Computed values

compound	space group	method	result
Pd12Sn3Sb	P4/mmm	r2SCAN	electric field gradient Vzz at Sb 1.80 ×10²¹ V/m²; asymmetry parameter η of the Sb EFG tensor 0.00; Sb NQCC (absolute value) 23.6 MHz; highest zero-field quadrupole resonance frequency of the Sb nuclei 7.08 MHz
CuGa2AsSe2	Cmc21	r2SCAN	mean atoms-in-molecules (AIM) charge on Cu 0.31 e; mean atoms-in-molecules (AIM) charge on Ga 0.91 e; mean atoms-in-molecules (AIM) charge on As -0.57 e; mean atoms-in-molecules (AIM) charge on Se -0.78 e